When the reaction Ru(C6H6)(chd·H)* + H2 → RuH(C6H6)* + chd·H2 on methylated amorphous SiO2 (a model of SiOCH), with 2.8 Si-CH3 and 1.4 OH per nm², carrying the product of O-H* + Ru(C6H6)(chd) → O-Ru(C6H6)(chd·H)* (1.45 nm² cell) is calculated with HSE06-D3(BJ)//r2SCAN+rVV10 (remark: not checked against measurements; one patch of a glass that a learned potential made; the slab may have a lower form), the energy of the adsorbed products relative to the separated reactants is -0.60 eV, the reaction energy to the fully separated products, referenced to the separated reactants is 0.74 eV, the energy of the separated products relative to the separated reactants, with surface annealing is 0.50 eV and the energy cost of desorbing the volatile by-product is 1.34 eV. When the reaction O-[C5H13O2Si]* + Hf(NMe2)4 → O-Hf(NMe2)3* + [C5H13O2Si]NMe2 (Hf(NMe2)4 = tetrakis(dimethylamido)hafnium) at a full inhibitor layer of trimethoxy(propyl)silane (bound by Si(nPr)(OMe)3 + H* → SiC5H13O2* + CH4O; 2.0 per nm²) on a-TiO₂ (4.1 OH/nm²) (1.46 nm² cell) is calculated with rev-vdW-DF2//r2SCAN+rVV10 (remark: not checked against measurements; one patch of a glass that a learned potential made), the energy of the adsorbed products relative to the separated reactants is -0.82 eV. We ran RPBE//rev-vdW-DF2 on CH₃CH₂C(O)CHCHCHCH* → CH₃CH₂C(O)CHCHCHC* + H* on Ru(0001) (remark: not checked against measurements) and found that its Δ_rE for separately adsorbed species is -0.32 eV. We ran rev-vdW-DF2 on the reaction cyclo[C(CH2CH3)(SiCl)CHCHCHCH]* → cyclo[C(CH2CH3)(Si)CHCHCHCH]* + Cl* on Ni/Si-terminated NiSi(010) (axes b < a < c) (remark: not checked against measurements) and found that its Δ_rE for separately adsorbed species is -0.03 eV. We ran rev-vdW-DF2//r2SCAN+rVV10 on the reaction O-H* + HfCp2Me2 → O-Hf(C5H5)Me2* + CpH (HfCp2Me2 = bis(cyclopentadienyl)dimethylhafnium) at a full inhibitor layer of (dimethylamino)trimethylsilane (bound by SiMe3(NMe2) + H* → SiC3H9* + C2H7N; 2.5 per nm²), less one molecule per cell, on a-HfO₂ (6.7 OH/nm²) (1.19 nm² cell) (remark: not checked against measurements; one patch of a glass that a learned potential made) and found that its energy of the adsorbed products relative to the separated reactants is -0.89 eV and its reaction energy to the fully separated products, referenced to the separated reactants is -0.52 eV. When the reaction O-[C3H7Cl2Si]* + MoO2Cl2 → O-MoOCl2(O[C3H7Cl2Si])* at a full inhibitor layer of trichloro(propyl)silane (bound by Si(nPr)Cl3 + H* → SiC3H7Cl2* + HCl; 2.7 per nm²) on a-Al₂O₃ (7.2 OH/nm²) (1.11 nm² cell) is calculated with optB88-vdW//r2SCAN+rVV10 (remark: not checked against measurements; one patch of a glass that a learned potential made; the slab has a lower form), the energy of the adsorbed products relative to the separated reactants is -1.05 eV. We ran optB88-vdW//rev-vdW-DF2 on breakdown of Mo(OH)Cl₄ already adsorbed on molybdenum (111) into MoCl₄* and OH* (remark: this method puts whole depositions too far uphill) and found that its Δ_rE for separately adsorbed species is -0.01 eV. When the reaction O-H* + Hf(OiPr)4 → O-Hf(OiPr)3* + iPrOH (Hf(OiPr)4 = tetraisopropoxohafnium) on amorphous MoO₃ with 4.1 OH/nm² (model of the native oxide on Mo) (1.46 nm² cell) is calculated with optB88-vdW//r2SCAN+rVV10 (remark: not checked against measurements; one patch of a glass that a learned potential made), the energy of the adsorbed products relative to the separated reactants is -2.09 eV, the reaction energy to the fully separated products, referenced to the separated reactants is -1.23 eV and the energy cost of desorbing the volatile by-product is 0.86 eV. When the reaction Ru(dmbd)(CO)3 → Ru(dmbd)(CO)2* + CO* (Ru(dmbd)(CO)3 = tricarbonyl(2,3-dimethylbutadiene)ruthenium) at a full inhibitor layer of ethanol (bound by EtOH → C2H5O* + ½ H2; 6.7 per nm²) on clean TiN(100) surface (1.78 nm² cell) is calculated with r2SCAN+rVV10 (remark: not checked against measurements), the energy of the adsorbed products relative to the separated reactants is 0.84 eV. When the surface reaction CH₃CCH* → CH₂CCH* + H* on the Si-terminated IrSi(011) surface (axes b < a < c) is calculated with optB88-vdW//rev-vdW-DF2 (remark: not checked against measurements), the Δ_rE for separately adsorbed species is 0.62 eV. We ran HSE06-D3(BJ)//r2SCAN+rVV10 on the reaction BuPO3H2 → O2P(OH)Bu* + H* (by O-H scission, opening one of the surface's Si-Si bonds; BuPO3H2 = butylphosphonic acid) on Si(100)-(2×1), with one H on each dimer atom (1.18 nm² cell) (remark: not checked against measurements) and found that its energy of the adsorbed products relative to the separated reactants is -1.14 eV. We ran optB88-vdW//r2SCAN+rVV10 on the reaction N-H* + Ru(PhEt)(Et-chd) → N-Ru(Et-chd)(PhEt·H)* (Ru(PhEt)(Et-chd) = (1-ethyl-1,4-cyclohexadiene)(ethylbenzene)ruthenium) on non-crystalline Si₃N₄ with 4.3 surface NH₂ and 4.3 surface NH per square nanometer (1.16 nm² cell) (remark: not checked against measurements; its edge-sharing tetrahedra may be unusually reactive; one patch of a glass that a learned potential made; the reference surface relaxed to a lower form; the slab has a lower form) and found that its energy of the adsorbed products relative to the separated reactants is -0.04 eV. When the reaction Al(N(CH3)2)2F* → Al(N(CH3)2)2* + F* on Al-terminated Al3Ti(110) is calculated with rev-vdW-DF2 (remark: this method puts whole depositions too far uphill), the Δ_rE for separately adsorbed species is 0.47 eV. When the reaction Cl* + H* → HCl(g) (recombinative desorption) at the two atoms of one dimer (Si-Cl and Ge-H) on otherwise clean Si(001)-2×1 (2.36 nm² cell) is calculated with r2SCAN+rVV10 (remark: not checked against measurements), the reaction energy ΔE_r to the isolated products is 2.49 eV. When the etch step *TiF2 + *F → TiF3(g) (the Ti is an adatom, and takes F from the terrace) on Ti(0001) with a terrace F density of 3.4 per nm² (1.19 nm² cell) is calculated with rev-vdW-DF2//r2SCAN+rVV10 (remark: not checked against measurements; its electronic state is in doubt; r2SCAN+rVV10's magnetism here may be an artefact), the ΔE_rxn before desorption of the products is 0.61 eV and the ΔE_reaction (product adsorbed, most stable form found) is 0.36 eV. When the reaction AlCl₂* + NiCl₂* → AlCl₃* + NiCl* on the Al/Ni-terminated NiAl(110) surface is calculated with optB88-vdW//rev-vdW-DF2 (remark: this method puts whole depositions too far uphill), the Δ_rE for separately adsorbed species is -0.18 eV.